With rev-vdW-DF2, we obtain for subsurface interstitial H under the Ru(10-11) surface (1.5 H atoms/nm², most stable site 2.15 to 4.3 Å deep) a largest atomic displacement in the host lattice of 0.06 Å and an energy penalty for host lattice deformation of 0.10 eV. Calculations on the H/Pd(111) penetration TS (most weakly bound H adatom at a coverage of 15.1 atoms/nm² (9 per cell), the rest remaining adsorbed, between its most stable surface site and its most stable subsurface site within 2.15 Å of the surface) with rev-vdW-DF2 yield a greatest distance moved by a host atom under the combined influence of the cell's H atoms of 0.11 Å and an elastic energy stored in the cell's host lattice by all its hydrogen atoms of 0.14 eV. Calculations on the transition state for diffusion of P into the Mo(110) surface (1.8 P atoms/nm², between its most stable site on the surface and that up to 2.15 Å deep) with rev-vdW-DF2 (remark: the saddle leads to a state with a displaced host atom) yield a largest atomic displacement in the host lattice of 0.66 Å and an energy penalty for host lattice deformation of 4.13 eV. Calculations on subsurface interstitial B under the ferromagnetic Ni(111) surface (2.1 B atoms/nm², most stable site 2.15 to 4.3 Å deep) with rev-vdW-DF2 yield a largest atomic displacement in the host lattice of 0.20 Å and an energy penalty for host lattice deformation of 0.70 eV. With rev-vdW-DF2, we obtain for interstitial O in the W(110) subsurface (least strongly bound atom of the O adlayer (5.3 nm⁻², 3 per cell), lowest-energy site at a depth of 2.15 to 4.3 Å, other adatoms remaining on the surface) (remark: not fully relaxed) a greatest distance moved by a host atom under the combined influence of the cell's O atoms of 0.33 Å and an elastic energy stored in the cell's host lattice by all its oxygen atoms of 1.88 eV. With rev-vdW-DF2, we obtain for atomic H on the Si-terminated hexagonal MoSi2(10-11) surface (H at its most stable site, 1.4 atoms/nm²) a largest atomic displacement in the host lattice of 0.32 Å and an energy penalty for host lattice deformation of 0.21 eV. Calculations on C49-TiSi2(021), Si termination, with N in a subsurface interstitial site (axes a < c < b, the most weakly bound atom of an adsorbed layer of 4.9 N atoms/nm² (4 per cell), with the others left on the surface, most stable site up to 2.37 Å deep) with rev-vdW-DF2 (remark: the real surface would probably be partly covered by its own adatoms) yield a greatest distance moved by a host atom under the combined influence of the cell's N atoms of 1.20 Å and an elastic energy stored in the cell's host lattice by all its nitrogen atoms of 2.12 eV. With rev-vdW-DF2, we obtain for subsurface N_i in NiAl(100) (Al termination) (weakest-bound N at 4.5 atoms/nm² (3/cell), most stable subsurface site at depth ≤ 2.15 Å, others still adsorbed) a greatest distance moved by a host atom under the combined influence of the cell's N atoms of 0.84 Å and an elastic energy stored in the cell's host lattice by all its nitrogen atoms of 1.32 eV. With rev-vdW-DF2, we obtain for the transition state for inward diffusion of N at NiSi(010) with mixed Ni/Si termination (b < a < c, N at 1.7 atoms/nm², between the surface minimum and the lowest minimum down to 2.15 Å) (remark: a whole plane shifted sideways, so it may depend on the slab's size) a largest atomic displacement in the host lattice of 1.39 Å and an energy penalty for host lattice deformation of 2.02 eV. With rev-vdW-DF2, we obtain for the transition state for inward diffusion of F at Ti5Si3(0001) with mixed Si/Ti termination (the weakest-bound atom of a 4.2 F atoms/nm² adlayer (2 per cell), others kept on the surface, between its most stable site within 2.15 Å below the surface and that 2.15–4.3 Å deep) a greatest distance moved by a host atom under the combined influence of the cell's F atoms of 0.19 Å and an elastic energy stored in the cell's host lattice by all its fluorine atoms of 0.61 eV. With rev-vdW-DF2, we obtain for atomic S on the Ti(0001) surface (1.9 S atoms/nm², most stable site) (remark: magnetic, but relaxed without spin) a largest atomic displacement in the host lattice of 0.32 Å and an energy penalty for host lattice deformation of 0.28 eV. With rev-vdW-DF2, we obtain for subsurface N_i in WSi2(112) (tetragonal, Si termination) (least strongly bound atom of the N adlayer (9.7 nm⁻², 8 per cell), lowest-energy site at a depth of 2.15 to 4.3 Å, other adatoms remaining on the surface) (remark: the layer reconstructs the surface, and other reconstructions may be lower) a greatest distance moved by a host atom under the combined influence of the cell's N atoms of 1.74 Å and an elastic energy stored in the cell's host lattice by all its nitrogen atoms of 7.14 eV. With rev-vdW-DF2, we obtain for the F/Cu(100) penetration TS (the most weakly bound atom of an adsorbed layer of 5.1 F atoms/nm² (3 per cell), with the others left on the surface, between its most stable site on the surface and that 2.15 to 4.3 Å deep) (remark: the saddle leads to a state with another adatom moved) a greatest distance moved by a host atom under the combined influence of the cell's F atoms of 1.22 Å and an elastic energy stored in the cell's host lattice by all its fluorine atoms of 2.47 eV. Calculations on the N/Pt(111) penetration TS (most weakly bound N adatom at a coverage of 10.6 atoms/nm² (5 per cell), the rest remaining adsorbed, between its most stable surface site and its most stable subsurface site within 2.15 Å of the surface) with rev-vdW-DF2 yield a greatest distance moved by a host atom under the combined influence of the cell's N atoms of 1.36 Å and an elastic energy stored in the cell's host lattice by all its nitrogen atoms of 3.20 eV. Calculations on subsurface interstitial N under the Al-terminated Al3Ta(110) surface (the most weakly bound atom of an adsorbed layer of 4.3 N atoms/nm² (3 per cell), with the others left on the surface, most stable site up to 2.15 Å deep) with rev-vdW-DF2 yield a greatest distance moved by a host atom under the combined influence of the cell's N atoms of 0.71 Å and an elastic energy stored in the cell's host lattice by all its nitrogen atoms of 1.72 eV. Calculations on atomic F on the Si-terminated TaSi2(10-12) surface (the most weakly bound atom of an adsorbed layer of 4.9 F atoms/nm² (5 per cell), with the others left on the surface, most stable site) with rev-vdW-DF2 yield a greatest distance moved by a host atom under the combined influence of the cell's F atoms of 0.43 Å and an elastic energy stored in the cell's host lattice by all its fluorine atoms of 0.71 eV.